First-principles data

gallium telluride (GaTe) (R3m), 2D sheet, 4-layer stack; HSE06@PBE (remark: doubtful); electron affinity: 3.99 eV
HgZnSeTe (R3m), (11-20)-oriented surface, 6.5 Å thick film; PBE+D3 (remark: doubtful: it includes the strain energy of another functional's geometry); surface energy: 0.38 J/m2
tin disulfide (SnS2), 2D sheet; HSE06@PBE; electron affinity: 4.89 eV
alpha-molybdenum trioxide (Pnma), 2D sheet, 1L; DFT (PBE); ionization potential: 8.45 eV [observed: MoO3 (Pnma): ionisation energy = 9.5 eV]
ZrSnSe4 (Imma), (110)-oriented surface, 8.2 Å thick film; RPBE; electron affinity: 5.28 eV
Hg2SeTe (R3m), (11-20)-oriented surface, 9.0 Å thick film; DFT (PBEsol); ionization potential: 5.07 eV
NiAuIn2 (C2/m); DFT (PBE) (remark: doubtful: it includes the strain energy of another functional's geometry); formation energy: -0.14 eV/atom
ZrW2TiC4 (C2/m), (010) surface, 7.8 Å film; DFT (PBE); density of states within about 0.2 eV of the Fermi level: 0.499 states/eV per atom
ZnO (F-43m); MACE-MPA-0 (machine-learned potential); longitudinal speed of sound in a polycrystal: 5.827 km/s; transverse speed of sound in a polycrystal: 2.759 km/s; elastic Debye temperature: 399.0 K [observed: ZnO (P63mc): longitudinal speed of sound = 6350 m/s; ZnO (wurtzite, P63mc): transverse speed of sound = 2.945 km/s, Debye temperature = 415.8 K (single crystal, 293 K, from elastic constants, ultrasonic pulse)]
HfSnS4 (Imma), (110) surface, 7.7 Å film; PET-OMat-S (machine-learned potential); surface energy: 0.36 J/m2
LaFe2Ge2 (I4/mmm), (101)-oriented surface, 3.8 Å thick film; DFT-LDA (remark: doubtful); density of states within about 0.2 eV of the Fermi level: 1.287 states/eV per atom
RhAsSe3 (C2/m); rev-vdW-DF2; density: 6.099 g/cm³; mean distance to the nearest neighbour: 2.490 Å; lattice constant a: 6.536 Å; lattice constant b: 11.27 Å; lattice constant c: 6.470 Å; β of the conventional cell: 108.7 °
Pd12ZrGe2Si3 (P-6); r²SCAN+rVV10 (remark: doubtful: it includes the strain energy of another functional's geometry); formation energy: -0.63 eV/atom
Hf2P2S (P-3m1), (10-11) surface, 6.2 Å film; DFT (PBE); ionization potential: 3.78 eV
LiRhAl2 (Fm-3m), (110)-oriented surface, 10.6 Å thick film; DFT (r2SCAN); computed band gap: 0.00 eV
SnSi5C6 (P3m1); PET-OMat-S (machine-learned potential); elastic constant C44: 134.7 GPa